{"compound": "Hf₂Pd₃Ag intermetallic", "space_group": "P4mm", "method": "GGA-PBEsol", "remark": "without LO-TO splitting", "highest optical phonon frequency at Γ [cm⁻¹]": 188}
{"compound": "TiIrRh2", "space_group": "P4/mmm", "method": "SOGGA", "mean atomic volume [A^3/atom]": 14}